First-principles data

* ordered Ga₀.₅Al₀.₅P₀.₇₅As₀.₂₅ (P3m1), same cell size and shape as Ga₂Al₂P₃Sb: PET-OMAD-S (machine-learned potential) (remark: without LO-TO splitting) top zone-centre optical mode 405 cm^-1
* Ba2PdAuP2 (P-6m2), at 2 GPa: GGA-PBEsol (remark: without LO-TO splitting) top zone-centre optical mode 278 cm^-1
* Se₄O₉ (R3̄), -3% biaxial strain in (0001), no Poisson relaxation: rVV10 (remark: without LO-TO splitting) top zone-centre optical mode 705 cm^-1
* TaZrB₄ (P6/mmm): r²SCAN (remark: without LO-TO splitting) top zone-centre optical mode 797 cm^-1
* Ta₃VW₂C₃ (P3m1): GGA-PBEsol (remark: without LO-TO splitting) top zone-centre optical mode 686 cm^-1
* Ba2Mg2P2O (I4/mmm): GGA-PBEsol (remark: without LO-TO splitting) top zone-centre optical mode 394 cm^-1
* ordered HgS₀.₄Se₀.₂Te₀.₄ (I4̄m2): PET-OMat-S+D3(BJ) (machine-learned potential) (remark: without LO-TO splitting) top zone-centre optical mode 226 cm^-1
* ordered Cd₀.₅Zn₀.₅SnO₃ (R3): GGA-PBEsol (remark: without LO-TO splitting) top zone-centre optical mode 602 cm^-1